Simulation summary

## wurtzite AlN co-doped with Ga (12.5% of cation sites) and Gd (12.5% of cation sites), stress-free, one quasi-random Al36Ga6Gd6N48 cell
DFT-LDA results
ε_⊥^S (static, E ⊥ c): 9.61
static relative permittivity ε_r along c at constant strain: 11.33

## w-GaN:Y with Y at 25% of cation sites, stress-free, one quasi-random Ga36Y12N48 cell
HSE06 hybrid DFT results
remark: not checked against measurements
ε_⊥^S (static, E ⊥ c): 10.71
static relative permittivity ε_r along c at constant strain: 13.42

## w-Al0.67Sc0.33N:Y with Y at 12.5% of cation sites, stress-free, one quasi-random Al26Sc16Y6N48 cell
HSE06 hybrid DFT results
ε_⊥^S (static, E ⊥ c): 10.14
static relative permittivity ε_r along c at constant strain: 14.96

## wurtzite AlN with Y on 16.7% of the cation sites, (0001) film at +1% biaxial strain, one quasi-random Al40Y8N48 cell
r2SCAN+rVV10 results
remark: not checked against measurements
ε_⊥^S (static, E ⊥ c): 9.30
static relative permittivity ε_r along c at constant strain: 11.65

## wurtzite AlN co-doped with Mg (16.7% of cation sites) and Si (16.7% of cation sites), (0001) film at -3% biaxial strain, one quasi-random Al32Mg8Si8N48 cell
DFT-LDA results
remark: not checked against measurements
ε_⊥^S (static, E ⊥ c): 7.99
static relative permittivity ε_r along c at constant strain: 9.31

## w-Al0.75Sc0.25N:Y with Y at 8.33% of cation sites, (0001) film at +3% biaxial strain, one quasi-random Al32Sc12Y4N48 cell
r2SCAN+rVV10 results
remark: not checked against measurements
ε_⊥^S (static, E ⊥ c): 10.24
static relative permittivity ε_r along c at constant strain: 15.81

## P-doped wurtzite Al0.75Sc0.25N (8.33% anion substitution), stress-free, one quasi-random Al36Sc12P4N44 cell
HSE06 hybrid DFT results
ε_⊥^S (static, E ⊥ c): 9.86
static relative permittivity ε_r along c at constant strain: 13.82

## w-GaN:Sc with Sc at 41.7% of cation sites, (0001) film at 0% biaxial strain, one quasi-random Ga28Sc20N48 cell
DFT (PBEsol) results
remark: not checked against measurements
ε_⊥^S (static, E ⊥ c): 11.49
static relative permittivity ε_r along c at constant strain: 14.56